compound  symmetry  case  method  remark  formation enthalpy [eV/atom]
AlNi2Y2  Immm, #71  -  PET-OMat-S (machine-learned potential)  -  -0.56
Pb2TaSiGe4  P-42m, #111  -  DFT-r2SCAN  -  0.45
Si2CGe  P3m1  -  DFT-PBE  -  0.38
Zn3MgS4  P3m1, #156  -  RPBE  doubtful: it includes the strain energy of another functional's geometry  -0.85
Ti2HfSr2BaO9  P-3m1, #164  -  WC  doubtful: it includes the strain energy of another functional's geometry  -3.27
AlNO4  I-4, #82  -  SevenNet-l3i5 (machine-learned potential)  -  -1.03
W2NbSi6  C2/m, #12  -  optB88-vdW  doubtful: it includes the strain energy of another functional's geometry  -0.19
Ga6Te5Se  -  two-dimensional structure  PET-OMAD-S+D3(BJ) (machine-learned potential)  -  -0.19